DFT results

[PBEsol] La3Zn2Cd4 in C2/m: formation energy = -0.34 eV per atom
[PBEsol] SrHOCl in C2/m: formation energy = -2.20 eV per atom
[MS2] SbGaBr6 in R-3 (remark: doubtful: it includes the strain energy of another functional's geometry): formation energy = -0.68 eV per atom
[AM05] BaPtN in P42/mmc (remark: doubtful: it includes the strain energy of another functional's geometry): formation energy = -0.61 eV per atom
[r2SCAN] Sc2AuIn8 in P4/mmm: formation energy = -0.32 eV per atom
[rev-vdW-DF2] Sr2TeSeS2 in Pm: formation energy = -1.35 eV per atom
[r2SCAN+rVV10] WVSSe3 in P3m1: formation energy = -0.64 eV per atom
[optB88-vdW] GaAs5 in Cc: formation energy = 0.04 eV per atom
[SevenNet-0 (machine-learned potential)] CsInSe in P4/nmm: formation energy = -0.76 eV per atom
[optB88-vdW] PuRhIn in P-62m (remark: not the ground state; doubtful: it includes the strain energy of another functional's geometry): formation energy = -0.58 eV per atom
[optB88-vdW] Mo2Re2S5Te3 in P3m1 (remark: doubtful: it includes the strain energy of another functional's geometry): formation energy = -0.39 eV per atom
[SevenNet-0 (machine-learned potential)] ScCu4Sn in F-43m: formation energy = -0.28 eV per atom
[BEEF-vdW] Zr2Si3Ge in Amm2 (remark: doubtful: it includes the strain energy of another functional's geometry): formation energy = -0.59 eV per atom
[r2SCAN] Sn7Si in P-4m2: formation energy = 0.06 eV per atom
[BEEF-vdW] TlLuTe2 in P63/mmc: formation energy = -0.99 eV per atom
[LDA] zinc-blende mercury(II) selenide: formation energy = -0.22 eV per atom [observed: formation enthalpy -10.4 kcal/mol (298 K)]
[r2SCAN] YRh2Zn3 in P6/mmm: formation energy = -0.59 eV per atom
[PBEsol] NaTlRuF6 in F-43m: formation energy = -1.96 eV per atom
[r2SCAN+D3(BJ)] Li4H16As3PC4O12 in P1 (remark: doubtful: the cell isn't fully relaxed): formation energy = -1.10 eV per atom
[MACE-MPA-0 (machine-learned potential)] BeZnSe2 in Cc: formation energy = -0.74 eV per atom
[PET-OMat-S (machine-learned potential)] MnNiSn in Cmcm: formation energy = -0.11 eV per atom
[r2SCAN] MgMn6Se5Te2 in R3m: formation energy = -0.85 eV per atom
[PBEsol] CdHg2SSe2 in Imm2: formation energy = -0.32 eV per atom
[SevenNet-0 (machine-learned potential)] Mo2WIr3AlGe2 in Pm: formation energy = -0.27 eV per atom
[PBEsol] MoNi2Zn in P4/mmm: formation energy = -0.17 eV per atom
[r2SCAN] TaVCo2 in P21/m: formation energy = -0.07 eV per atom
[SCAN] La2FeRhO6 in R-3 (remark: doubtful: it includes the strain energy of another functional's geometry): formation energy = -2.70 eV per atom
[r2SCAN] LaY2In3Se6 in C2/c: formation energy = -1.53 eV per atom
[PET-MAD-S 1.6 (machine-learned potential)] Hg3Zn3SSe5 in P3m1: formation energy = -0.53 eV per atom
[r2SCAN+rVV10] PbMn2F6 in P-31m (remark: doubtful: it includes the strain energy of another functional's geometry): formation energy = -2.82 eV per atom
[PET-OMat-S (machine-learned potential)] Pd4AuCuSn2 in Pmmm: formation energy = -0.37 eV per atom
[PBEsol] Hf4Ag3PdCu4 in Cmmm: formation energy = -0.19 eV per atom